DFT results

With HSE12s, we obtain for a La<sub>5</sub>IrGa<sub>2</sub>(100) slab (Pbam, #55) (11.9 Å film) an electronic density of states near the Fermi level (within about 0.2 eV) of 0.850 states/eV per atom.

Calculations on As substituting for Bi in Ca4BiTe2Br (I4/mmm) (1 in 5) with HSE yield a substitution energy of -0.93 eV.

Calculations on a thin film exposing the (100) face of CaCo<sub>4</sub>As<sub>2</sub> (about 14 Å thick (on the ordered crystal's own axes), with Bi for the outermost As) with vdW-DF-cx yield an electronic density of states near the Fermi level (within about 0.2 eV) of 1.176 states/eV per atom, a degree of spin polarisation around E<sub>F</sub> of -17.32 % and a largest on-site spin moment of 0.984 μB.

With GGA-PBEsol, we obtain for Fe9Se2S6 (I4/mmm) (remark: doubtful: the cell and its end members may not have kept one structure) a ΔH<sub>mix</sub> relative to Fe<sub>9</sub>Se<sub>8</sub> (Fm-3m) and Fe<sub>9</sub>S<sub>8</sub> (Fm-3m) of -0.534 meV/atom.